1. O vacancy with 2 added F atoms near the monoclinic HfO₂(001)/amorphous SiO₂ interface, 0.2 Å into the monoclinic HfO2 from interface 1: HISS (remark: one site in one model; the defect moves or rebonds away from this site; includes a wider rearrangement of the stack; not checked against measurements) binding energy (positive if bound) relative to 2 free F atoms (Fermi level at the VBM of monoclinic HfO2) 0.92 eV, binding energy (positive if bound) relative to 2 free F atoms (Fermi level at mid-gap of monoclinic HfO2) 7.43 eV
2. O-deficient site (V_O) with 2 F added, close to the a-HfO₂/a-In₂O₃ interface, 0.6 Å into the amorphous In2O3 from interface 1: r²SCAN (remark: one site in one model; not checked against measurements) binding energy against dissociation into 2 free F atoms (positive = bound), with charge +1 conserved 8.65 eV, binding energy against dissociation into 2 free F atoms (positive = bound), with charge 0 conserved 9.73 eV
3. O-deficient site (V_O) with 2 F added, close to the a-Al₂O₃/a-In₃GaZn₂O₈ interface, 6.7 Å into the amorphous In3GaZn2O8 from interface 2: HSE06 (remark: one site in one model; not checked against measurements) binding energy against dissociation into 2 free F atoms (positive = bound), with charge 0 conserved 8.49 eV
4. O-deficient site (V_O) with 2 F added, close to the a-Al₂O₃/a-InGaZnO₄ interface, 0.2 Å into the amorphous InGaZnO4 from interface 1: HSE06 (remark: one site in one model; not checked against measurements) binding energy against dissociation into 2 free F atoms (positive = bound), with charge +1 conserved 7.66 eV, binding energy against dissociation into 2 free F atoms (positive = bound), with charge 0 conserved 8.79 eV
5. O vacancy with added 2 F near the interface of amorphous SiO₂ on amorphous InGaZnO₄ (model 2), 1.3 Å into the amorphous InGaZnO4 from interface 2: r²SCAN (remark: one site in one model; a lower structure may be missing; not checked against measurements) binding energy against dissociation into 2 free F atoms (positive = bound), at EF = EV of amorphous InGaZnO₄ 6.52 eV, total binding energy with respect to 2 isolated F atoms (positive = stable), Fermi level at the middle of the a-InGaZnO₄ band gap 8.03 eV, binding energy against dissociation into 2 free F atoms (positive = bound), at EF = EC of amorphous InGaZnO₄ 9.54 eV
6. O-deficient site (V_O) with 2 F added, close to the a-HfO₂/a-InGa₃Zn₂O₈ interface, 1.4 Å into the amorphous InGa3Zn2O8 from interface 1: HISS (remark: one site in one model; includes a wider rearrangement of the stack; a lower structure may be missing; not checked against measurements) binding energy against dissociation into 2 free F atoms (positive = bound), at EF = EV of amorphous InGa₃Zn₂O₈ 1.33 eV, total binding energy with respect to 2 isolated F atoms (positive = stable), Fermi level at the middle of the a-InGa₃Zn₂O₈ band gap 5.14 eV
7. O-deficient site (V_O) with 2 F added, close to the a-Al₂O₃/a-InGaZn₄O₇ interface, 2.2 Å into the amorphous InGaZn4O7 from interface 1: HISS (remark: one site in one model; a lower structure may be missing; not checked against measurements) binding energy against dissociation into 2 free F atoms (positive = bound), at EF = EV of amorphous InGaZn₄O₇ 4.54 eV, total binding energy with respect to 2 isolated F atoms (positive = stable), Fermi level at the middle of the a-InGaZn₄O₇ band gap 7.94 eV
8. an N vacancy with added 2 F near the interface of Si3N4 on Si(001), 0.1 Å into the Si from interface 1: HSE06 (remark: one site in one model; not checked against measurements) binding energy against dissociation into 2 free F atoms (positive = bound), with charge +1 conserved 11.11 eV, binding energy against dissociation into 2 free F atoms (positive = bound), with charge 0 conserved 10.74 eV, binding energy against dissociation into 2 free F atoms (positive = bound), with charge -1 conserved 10.26 eV, binding energy (positive if bound) relative to 2 free F atoms (Fermi level at the VBM of Si) 11.11 eV, binding energy (positive if bound) relative to 2 free F atoms (Fermi level at mid-gap of Si) 10.91 eV, binding energy (positive if bound) relative to 2 free F atoms (Fermi level at the CBM of Si) 10.41 eV
9. O-deficient site (V_O) with 2 F added, close to the a-HfO₂/a-InGaZn₄O₇ interface, 0.2 Å into the amorphous HfO2 from interface 1: r²SCAN (remark: one site in one model; the defect moves or rebonds away from this site; a lower structure may be missing; not checked against measurements) binding energy against dissociation into 2 free F atoms (positive = bound), at EF = EV of amorphous InGaZn₄O₇ 4.69 eV, total binding energy with respect to 2 isolated F atoms (positive = stable), Fermi level at the middle of the a-InGaZn₄O₇ band gap 6.02 eV, binding energy against dissociation into 2 free F atoms (positive = bound), at EF = EC of amorphous InGaZn₄O₇ 7.34 eV
10. O-deficient site (V_O) with 2 F added, close to the a-HfO₂/a-In₃GaZn₂O₈ interface, 0.0 Å into the amorphous HfO2 from interface 2: r²SCAN (remark: one site in one model; includes a wider rearrangement of the stack; a lower structure may be missing; not checked against measurements) binding energy against dissociation into 2 free F atoms (positive = bound), with charge +2 conserved 5.92 eV, binding energy against dissociation into 2 free F atoms (positive = bound), at EF = EV of amorphous In₃GaZn₂O₈ 6.36 eV, total binding energy with respect to 2 isolated F atoms (positive = stable), Fermi level at the middle of the a-In₃GaZn₂O₈ band gap 7.54 eV, binding energy against dissociation into 2 free F atoms (positive = bound), at EF = EC of amorphous In₃GaZn₂O₈ 8.72 eV
11. O-deficient site (V_O) with 2 F added, close to the a-HfO₂/a-InGaZnO₄ interface, 6.3 Å into the amorphous InGaZnO4 from interface 1: r²SCAN (remark: one site in one model; includes a wider rearrangement of the stack; not checked against measurements) binding energy against dissociation into 2 free F atoms (positive = bound), with charge 0 conserved 9.26 eV
12. an S vacancy with added 2 F near the interface of amorphous SiO2 on monolayer MoS2, 1.5 Å into the monolayer MoS2 from interface 1: HSE06+D3(BJ) (remark: one site in one model; a nearby site is lower; a lower state of another sort isn't counted; not checked against measurements) binding energy against dissociation into 2 free F atoms (positive = bound), with charge 0 conserved 6.85 eV
13. an O vacancy with added 2 F near the interface of amorphous HfO2 on monolayer WSe2, 2.0 Å into the amorphous HfO2 from interface 1: r2SCAN+rVV10 (remark: one site in one model; the defect moves or rebonds away from this site; includes a wider rearrangement of the stack; a lower structure may be missing; not checked against measurements) binding energy (positive if bound) relative to 2 free F atoms (Fermi level at the VBM of monolayer WSe2) 10.40 eV, binding energy (positive if bound) relative to 2 free F atoms (Fermi level at mid-gap of monolayer WSe2) 11.81 eV, binding energy (positive if bound) relative to 2 free F atoms (Fermi level at the CBM of monolayer WSe2) 13.22 eV
14. O vacancy with added 2 F near the interface of orthorhombic Hf0.5Zr0.5O2(100) on amorphous SiO2, 0.3 Å into the orthorhombic Hf0.5Zr0.5O2 from interface 1: HISS (remark: one site in one model; not checked against measurements) binding energy against dissociation into 2 free F atoms (positive = bound), with charge +1 conserved 8.70 eV, binding energy against dissociation into 2 free F atoms (positive = bound), with charge 0 conserved 10.84 eV, binding energy (positive if bound) relative to 2 free F atoms (Fermi level at the CBM of orthorhombic Hf0.5Zr0.5O2) 9.46 eV
15. a regular Si-Si bond with added 2 F near the interface of SiO2 on Si(001) (model 2), 1.9 Å into the Si from interface 1: HISS (remark: one site in one model; not checked against measurements) binding energy against dissociation into 2 free F atoms (positive = bound), with charge +2 conserved 9.18 eV, binding energy against dissociation into 2 free F atoms (positive = bound), with charge 0 conserved 9.69 eV, binding energy (positive if bound) relative to 2 free F atoms (Fermi level at the VBM of Si) 9.69 eV, binding energy (positive if bound) relative to 2 free F atoms (Fermi level at mid-gap of Si) 9.69 eV, binding energy (positive if bound) relative to 2 free F atoms (Fermi level at the CBM of Si) 9.69 eV
16. O vacancy with 2 added F atoms near the amorphous Al₂O₃/bixbyite In₂O₃(001) interface, 1.9 Å into the amorphous Al2O3 from interface 1: HSE06 (remark: one site in one model; includes a wider rearrangement of the stack; a lower structure may be missing; not checked against measurements) binding energy (positive if bound) relative to 2 free F atoms (Fermi level at the VBM of bixbyite In2O3) 3.02 eV, binding energy (positive if bound) relative to 2 free F atoms (Fermi level at mid-gap of bixbyite In2O3) 5.63 eV, binding energy (positive if bound) relative to 2 free F atoms (Fermi level at the CBM of bixbyite In2O3) 8.23 eV